DFT (r2SCAN) run on Ti2CGa MAX phase finished: average DOS within approximately ±0.2 eV of the Fermi level = 0.324 states/eV per atom
DFT (LDA) run on PdNi3Ge2Si2 (Pm), -1.5% (001) biaxial strain finished: average DOS within approximately ±0.2 eV of the Fermi level = 0.295 states/eV per atom
DFT-PBE run on MnCuHg2 (P4/mmm) finished: average DOS within approximately ±0.2 eV of the Fermi level = 0.600 states/eV per atom, spin polarization around the Fermi energy = -50.02 %, max. atomic spin moment ms = 3.817 Bohr magnetons
DFT (r2SCAN) run on Ni3Ag2CuSn2 (Pmm2), +1% (001) biaxial strain finished: average DOS within approximately ±0.2 eV of the Fermi level = 0.489 states/eV per atom, E_strained − E_unstrained = 0.518 meV/atom, avg. in-plane stress (+ = tension) = 0.577 GPa